First-principles data

Crystal & Space group & System & Theory & Remark & Result & observed \\
\hline
Al$_4$N$_2$AsSb & Pmm2 & biaxially strained by +2% in the (100) plane & PET-OMAD-S (machine-learned potential) & doubtful: it relaxed to a cell whose proportions differ from the given one's by over 8% & strain energy E$_s$ 5.261 meV per atom; average of the two in-plane principal stresses (tension taken as positive) 2.433 GPa & - \\
VSn$_4$Te$_{10}$ & P$\bar{3}$m1 & - & HSE06+D3(BJ) & - & N(E) within ~0.4 eV of E$_F$ 0.377 states/eV per atom; spin polarization near the Fermi level 2.40 %; maximum site-projected spin moment 2.087 μB & - \\
LiBa$_2$RuO$_6$ & Fm$\bar{3}$m & - & DFT (r2SCAN) & - & bulk modulus K 96 GPa & - \\
Cd$_3$MgS$_2$Te$_2$ & R3m & - & DFT (PBEsol) & - & formation enthalpy -0.60 eV per atom & - \\
Ta$_3$MoC$_4$ & Pm$\bar{3}$m & - & optB88-vdW & - & cell volume per atom 11.1 Å³/atom & - \\
NbFe$_2$Co$_8$ & C2/m & - & DFT (PBEsol) & - & length of lattice vector a 12.73 Å; cell length b 3.518 Å; length of lattice vector c 5.625 Å; density 9.269 g/cc; avg. NN distance r$_{NN}$ 2.415 Å; ∠(a, c) of the conventional cell 105.9 degrees & - \\
SnPb5SeTe5 & Cm & - & TPSS & doubtful: it includes the strain energy of another functional's geometry & formation enthalpy -0.41 eV per atom & - \\
iron monoboride & P$\bar{6}$m2 & +1.5% [1$\bar{1}$00] uniaxial strain & hybrid DFT (HSE06) & - & calculated E$_g$ 0.00 eV & unstrained FeB (Pnma): band gap 0 eV (a metal, no gap) \\
SrMnCdP & P4/nmm & - & hybrid DFT (HSE06) & - & formation enthalpy -0.59 eV per atom & - \\
Ni$_{10}$SnSiSe$_4$ & Cmmm & -0.8% [001] uniaxial strain & N12 & - & calculated E$_g$ 0.00 eV & - \\
Ge$_4$Si$_5$C$_3$ & P3m1 & biaxially strained by -0.8% in the (0001) plane & DFT (r2SCAN) & - & cell volume per atom 15.7 Å³/atom & - \\
Ti$_2$PdAuGa$_4$ & Amm2 & - & MACE-MPA-0 (machine-learned potential) & doubtful: it relaxed to a cell whose proportions differ from the given one's by over 8% & Voigt–Reuss–Hill shear modulus 34.97 GPa; polycrystalline Young's modulus (Hill) 95.79 GPa; polycrystalline Poisson's ratio ν (Hill average) 0.369; aggregate compressional wave velocity V$_P$ 4.429 km s⁻¹; speed of sound (shear waves, polycrystal) 2.015 km s⁻¹; Debye temperature Θ$_D$ from the average sound velocity 266.5 K & - \\
Sc2Ti3N4 & P-3m1 & +1% biaxial strain in the (0001) plane & DFT (PBEsol) & - & cell volume per atom 11.1 Å³/atom & - \\
Ti$_2$MnFeCu$_2$Al$_2$ & P$\bar{4}$m2 & - & DFT (PBEsol) & - & N(E) within ~0.2 eV of E$_F$ 0.743 states/eV per atom; spin polarization near the Fermi level -2.16 %; maximum site-projected spin moment 0.312 μB & - \\
Mg$_3$Rh$_4$Ga & P4/mmm & - & DFT (r2SCAN) & doubtful & N(E) within ~0.2 eV of E$_F$ 0.385 states/eV per atom & - \\
Ga2SSe2 & Immm & - & PET-OMat-S (machine-learned potential) & - & lowest zone-center optical phonon frequency (negative if imaginary) -134.0 cm^-1 & - \\
Pt7Pb & Fm-3m & - & DFT (r2SCAN) & - & polycrystalline Poisson's ratio ν (Hill average) 0.411; aggregate compressional wave velocity V$_P$ 3.784 km s⁻¹; speed of sound (shear waves, polycrystal) 1.470 km s⁻¹; Debye temperature Θ$_D$ from the average sound velocity 196.0 K & - \\
Al$_2$Pd$_5$U & I4/mmm, #139 & biaxially strained by +1.5% in the (110) plane & PBEsol+SOC & - & N(E) within ~0.2 eV of E$_F$ 1.061 states/eV per atom; maximum site-projected spin moment 1.636 μB; magnitude of the largest atomic orbital magnetic moment 2.913 μB & - \\
Ba$_2$Cu$_2$CoO$_2$Se$_2$ & I4/mmm & - & DFT (PBEsol) & - & N(E) within ~0.2 eV of E$_F$ 0.442 states/eV per atom; spin polarization near the Fermi level -57.49 %; maximum site-projected spin moment 1.812 μB & - \\
ordered Sn$_{0.625}$Si$_{0.375}$ & P$\bar{4}$m2 & - & MS2 & doubtful: it includes the strain energy of another functional's geometry & formation enthalpy 0.16 eV per atom & - \\
KLaBr$_4$ & P4/mmm & - & DFT (PBEsol) & - & Voigt–Reuss–Hill shear modulus 11.49 GPa; polycrystalline Young's modulus (Hill) 29.97 GPa; C11 50.87 GPa; C12 30.77 GPa; C13 11.42 GPa & - \\
Zr2BiSb3 & Fmm2 & - & DFT (r2SCAN) & - & N(E) within ~0.2 eV of E$_F$ 0.197 states/eV per atom & - \\
RbLiTeBr$_4$Cl$_2$ & C2 & - & DFT (PBEsol) & - & CBM effective mass 1.26 m_0 & - \\
Cu$_3$Co$_4$Ni$_5$ & Pmm2 & at 5 GPa & DFT (r2SCAN) & - & magnetization M 0.89 μB/atom & - \\